DFT results

Within GGA-PBEsol, PdPtNi2Si4 [Pm] is found to have a formation energy of -0.63 eV per atom. HfSn4SSe9 [Cm] was studied in r2SCAN+D3(BJ), where its formation energy equals -0.65 eV per atom. MnGa12 [Im-3] was studied in r²SCAN, where its formation energy equals 0.03 eV per atom. A 2D sheet of Sn3Se2S4 was studied in MACE-MPA-0 (machine-learned potential), where its formation energy equals -0.38 eV per atom. Zr2TeSe [Pmc21] was studied in optB86b-vdW, where its formation energy equals -1.08 eV per atom. ZrTaSn2Se8 [P2/m] was studied in r²SCAN (remark: doubtful: it includes the strain energy of another functional's geometry), where its formation energy equals -0.80 eV per atom. NaLiCO3 [P6_3/mmc] was studied in GGA-PBEsol, where its formation energy equals -1.72 eV per atom. TaW2Mo2Si10 [I4/mmm] was studied in SevenNet-0 (machine-learned potential), where its formation energy equals -0.48 eV per atom. Co2PtTe6 [P-31m] was studied in GGA-PBEsol, where its formation energy equals -0.30 eV per atom. LaLu3Te2SeS [Pm] was studied in PET-OMAD-S (machine-learned potential), where its formation energy equals -1.48 eV per atom. NbWCo10Pt2Al2 [Imm2] was studied in PET-OMat-S (machine-learned potential), where its formation energy equals -0.20 eV per atom. Within PET-OMat-S (machine-learned potential), LaFeIrSi2 [I-4m2] is found to have a formation energy of -0.84 eV per atom. Ce2S3O [Pn-3m] was studied in GGA-PBEsol, where its formation energy equals -1.93 eV per atom. Cs4H3Br [Pmmm] was studied in rMS-RPBEl (remark: doubtful: it includes the strain energy of another functional's geometry), where its formation energy equals -0.54 eV per atom. TaSiGe [P3112] was studied in HSE, where its formation energy equals -0.39 eV per atom. Within DFT-LDA, Sr2Cu [I4/mmm] (remark: doubtful: it includes the strain energy of another functional's geometry) is found to have a formation energy of 0.07 eV per atom. Within MACE-MPA-0 (machine-learned potential), GaAlB2N4 [P3m1] is found to have a formation energy of -0.73 eV per atom. BaCaGe [Pnma] was studied in r²SCAN, where its formation energy equals -0.72 eV per atom. Within WC, K2PdSe2 [Cmc2_1] (remark: doubtful: it includes the strain energy of another functional's geometry) is found to have a formation energy of -0.88 eV per atom. Within MACE-MPA-0 (machine-learned potential), Hf5Ru4Ni [P4/mmm] is found to have a formation energy of -0.73 eV per atom. Ca3InO [Pm-3m] was studied in mBEEF, where its formation energy equals -1.51 eV per atom. CsIF [I4/mmm] was studied in r2SCAN+SOC (remark: doubtful: it includes the strain energy of another functional's geometry), where its formation energy equals -2.01 eV per atom. Within DFT-LDA, Zr2AuGe2 [P4/mbm] is found to have a formation energy of -0.73 eV per atom. BaPt3 [R-3m] was studied in PET-OMat-S (machine-learned potential), where its formation energy equals -0.62 eV per atom. Pt7Cu2 [P-31m] was studied in HSE, where its formation energy equals -0.14 eV per atom. Within HSE, Ti3CoIr2Rh3Al3 [Imm2] is found to have a formation energy of -1.09 eV per atom. Within LAK, a 2D sheet of Te2As2Se [R-3m] (1 ML) (remark: doubtful: it includes the strain energy of another functional's geometry) is found to have a formation energy of 0.13 eV per atom. V3P [I-4] was studied in PET-OMat-S (machine-learned potential), where its formation energy equals -0.66 eV per atom. Na2HOBr [P2_1/m] was studied in HSE, where its formation energy equals -1.52 eV per atom. Within rev-vdW-DF2, Ru11Rh3 [P3m1] (remark: doubtful: it includes the strain energy of another functional's geometry) is found to have a formation energy of 0.00 eV per atom. K2AgVCl6 [P-3m1] was studied in r²SCAN (remark: doubtful: the run may have ended in a false, metastable or unconverged electronic or spin state), where its formation energy equals -1.67 eV per atom. Be2GeSiAs2P2 [P1] was studied in SCAN, where its formation energy equals -0.34 eV per atom.